Calculated properties

With vdW-DF-C09, we obtain for neutral antisite Cu on the Ge sublattice in CaYCu₂Ge₂ (space group P3̄m1, #164) (24-atom simulation cell) a DOS within ~0.4 eV of E_F of 0.468 states/eV per atom.

With r2SCAN+SOC, we obtain for SrCa₂YPd (space group P2/m, #10) a DOS within ~0.4 eV of E_F of 0.842 states/eV per atom.

Calculations on Cd incorporated on the Al sublattice (site 4 of 5) in Ti₄CuAl₅ (space group P3m1, #156) (1 out of 20) with BEEF-vdW yield a DOS within ~0.4 eV of E_F of 0.809 states/eV per atom.

With r2SCAN+rVV10, we obtain for Mn incorporated on the Ti sublattice in MAX-phase Ti₂GaN (1 out of 16) a DOS within ~0.4 eV of E_F of 0.404 states/eV per atom, a spin polarisation near the Fermi level of -1.24 %, a total magnetic moment per cell of 3.8 μB and a largest single-site spin moment (m_max) of 3.503 μB.

With PBEsol, we obtain for a neutral Si vacancy (5-fold site) in Ca₂ScPt₄Si₃ (space group C222, #21) (30-atom simulation cell) a DOS within ~0.4 eV of E_F of 0.536 states/eV per atom.

Calculations on Sb incorporated on the Sn sublattice (site 2 of 4) in TaSn₄S₆Se₄ (space group P3m1, #156) (1 out of 12) with r2SCAN+D3(BJ) yield a DOS within ~0.4 eV of E_F of 0.203 states/eV per atom.

Calculations on neutral interstitial Zn in Ba₂MgAg₃Zn₄ (space group P4̄m2, #115) (30-atom simulation cell) with HSE06 yield a DOS within ~0.4 eV of E_F of 0.463 states/eV per atom.

With PBEsol, we obtain for Ni incorporated on the Cu sublattice (site 3 of 9) in Pd₂AgCu₉Sn₄ (space group Pm, #6) (1 out of 18) a DOS within ~0.4 eV of E_F of 0.326 states/eV per atom.

With PBEsol, we obtain for Cd incorporated on the Zn sublattice in TiPd₂Zn (space group I4/mmm, #139) (11.1% Cd doping) (remark: doubtful: the average over energy may be far from the value at the Fermi level itself, and can even change the other way) a DOS within ~0.4 eV of E_F of 0.716 states/eV per atom.

Calculations on Ge incorporated on the In sublattice (6-fold site) in In₂BiSe₄ (space group Imma, #74) (1 out of 8) with HSE06 yield a DOS within ~0.4 eV of E_F of 0.175 states/eV per atom.

Calculations on V₂GaC (space group P6₃/mmc, #194) with BEEF-vdW yield a DOS within ~0.4 eV of E_F of 0.613 states/eV per atom.

Calculations on Mn substituting for Cu in HfCuAl5 (space group P4/mmm) (1 in 4) with vdW-DF2 yield a DOS within ~0.4 eV of E_F of 0.358 states/eV per atom.